{"compound": "Rh₄Pd₅Si₄", "space_group": "No. 87", "method": "DFT (r2SCAN)", "nearest-neighbour Rh–Si distance [angstrom]": 2.37, "nearest-neighbour Pd–Si distance [angstrom]": 2.52}
{"compound": "TaW6Mo5", "space_group": "Immm", "method": "DFT (r2SCAN)", "nearest-neighbour W–Mo distance [angstrom]": 2.72, "nearest-neighbour Ta–W distance [angstrom]": 2.76}
{"compound": "Sc8As3NS3", "space_group": "R-3m", "method": "DFT (r2SCAN)", "nearest-neighbour Sc–N distance [angstrom]": 2.31, "nearest-neighbour Sc–S distance [angstrom]": 2.62, "nearest-neighbour Sc–As distance [angstrom]": 2.63}
{"compound": "RbAcPd2H6", "space_group": "C2/c", "method": "DFT (r2SCAN)", "nearest-neighbour Pd–H distance [angstrom]": 1.71, "nearest-neighbour Ac–H distance [angstrom]": 2.56, "nearest-neighbour Rb–H distance [angstrom]": 2.85}
{"compound": "LaAu₅Ge₂", "space_group": "No. 71", "method": "DFT (r2SCAN)", "nearest-neighbour Au–Ge distance [angstrom]": 2.48, "nearest-neighbour La–Ge distance [angstrom]": 3.37}
{"compound": "Na₂LiNiF₆", "space_group": "No. 139", "method": "r²SCAN+U", "nearest-neighbour Ni–F distance [angstrom]": 1.77, "nearest-neighbour Li–F distance [angstrom]": 1.94, "nearest-neighbour Na–F distance [angstrom]": 2.67}
{"compound": "Ba₃NBr₃", "space_group": "No. 12", "method": "r²SCAN+rVV10", "nearest-neighbour Ba–N distance [angstrom]": 2.37, "nearest-neighbour Ba–Br distance [angstrom]": 3.23}
{"compound": "CsEr₂Cu₃Se₅", "space_group": "No. 63", "method": "DFT (r2SCAN)", "nearest-neighbour Cu–Se distance [angstrom]": 2.36, "nearest-neighbour Er–Se distance [angstrom]": 2.80, "nearest-neighbour Cs–Se distance [angstrom]": 3.49}
{"compound": "Sc₄AlC₂S", "space_group": "No. 187", "method": "DFT (r2SCAN)", "nearest-neighbour Sc–C distance [angstrom]": 2.30, "nearest-neighbour Sc–S distance [angstrom]": 2.64, "nearest-neighbour Sc–Al distance [angstrom]": 3.18}
{"compound": "Cr3Rh5", "space_group": "Amm2", "method": "DFT (r2SCAN)", "nearest-neighbour Cr–Rh distance [angstrom]": 2.64, "nearest-neighbour spacing d(Rh–Rh) [angstrom]": 2.65}
{"compound": "Y₃Zr₃CuTe₂", "space_group": "No. 189", "method": "DFT (r2SCAN)", "nearest-neighbour Zr–Cu distance [angstrom]": 2.71, "nearest-neighbour Zr–Te distance [angstrom]": 3.15, "nearest-neighbour Y–Te distance [angstrom]": 3.16}
{"compound": "ScCu₂Si", "space_group": "No. 63", "method": "DFT (r2SCAN)", "nearest-neighbour Cu–Si distance [angstrom]": 2.41, "nearest-neighbour Sc–Si distance [angstrom]": 2.72}
{"compound": "VRhIrZn", "space_group": "F-43m", "method": "DFT (r2SCAN)", "nearest-neighbour Rh–Zn distance [angstrom]": 2.60, "nearest-neighbour V–Ir distance [angstrom]": 2.60, "nearest-neighbour V–Rh distance [angstrom]": 2.60}
{"compound": "KTP-type silver titanyl phosphate", "method": "DFT (r2SCAN)", "nearest-neighbour P–O distance [angstrom]": 1.53, "nearest-neighbour Ti–O distance [angstrom]": 1.74, "nearest-neighbour Ag–O distance [angstrom]": 2.30}
{"compound": "Ca₄Ni₃(CN)₂C", "space_group": "No. 12", "method": "DFT (r2SCAN)", "nearest-neighbour C–N distance [angstrom]": 1.28, "nearest-neighbour Ni–C distance [angstrom]": 1.75, "nearest-neighbour Ca–N distance [angstrom]": 2.36, "nearest-neighbour Ca–C distance [angstrom]": 2.57}
{"compound": "ScTaFeRu", "space_group": "No. 216", "method": "DFT (r2SCAN)", "nearest-neighbour Sc–Fe distance [angstrom]": 2.70, "nearest-neighbour Sc–Ru distance [angstrom]": 2.70, "nearest-neighbour Ta–Fe distance [angstrom]": 2.70}
{"compound": "Zr6CoPd2", "space_group": "P-62m", "method": "DFT (r2SCAN)", "nearest-neighbour Zr–Co distance [angstrom]": 2.52, "nearest-neighbour Zr–Pd distance [angstrom]": 2.90}
{"compound": "CaPtZnSi2", "space_group": "I-4m2", "method": "DFT (r2SCAN)", "nearest-neighbour spacing d(Si–Si) [angstrom]": 2.36, "nearest-neighbour Pt–Si distance [angstrom]": 2.47, "nearest-neighbour Zn–Si distance [angstrom]": 2.47, "nearest-neighbour Ca–Si distance [angstrom]": 3.13}
{"compound": "Ba3AgTl2", "space_group": "Cmmm", "method": "DFT (r2SCAN)", "nearest-neighbour Ba–Ag distance [angstrom]": 3.51, "nearest-neighbour Ba–Tl distance [angstrom]": 3.61}
{"compound": "Y₃Fe₃Bi", "space_group": "No. 176", "method": "DFT (r2SCAN)", "nearest-neighbour spacing d(Fe–Fe) [angstrom]": 2.36, "nearest-neighbour Y–Fe distance [angstrom]": 2.86, "nearest-neighbour Y–Bi distance [angstrom]": 3.25}
{"compound": "CsIF8", "space_group": "P4/nmm", "method": "DFT (r2SCAN)", "nearest-neighbour I–F distance [angstrom]": 1.91, "nearest-neighbour Cs–F distance [angstrom]": 3.16}
{"compound": "Ba3Sr4Ca5", "space_group": "P-1", "method": "DFT (r2SCAN)", "nearest-neighbour Ba–Ca distance [angstrom]": 3.63, "nearest-neighbour spacing d(Ca–Ca) [angstrom]": 3.79, "nearest-neighbour spacing d(Sr–Sr) [angstrom]": 3.81, "nearest-neighbour Ba–Sr distance [angstrom]": 4.17}
{"compound": "La₆Ir₃Pt", "space_group": "No. 11", "method": "DFT (r2SCAN)", "nearest-neighbour La–Ir distance [angstrom]": 2.80, "nearest-neighbour La–Pt distance [angstrom]": 3.03}
{"compound": "NaPbFeO₄", "space_group": "No. 26", "method": "r²SCAN+U", "nearest-neighbour Fe–O distance [angstrom]": 1.99, "nearest-neighbour Pb–O distance [angstrom]": 2.16, "nearest-neighbour Na–O distance [angstrom]": 2.43}